Simulation summary

formula & method & ΔE$_{f}$ [eV per atom] & measured \\
\hline
indium nitride & r2SCAN & -0.10 & formation enthalpy -4.6 kcal/mol, or -0.0997 eV/atom (wurtzite, 298 K) \\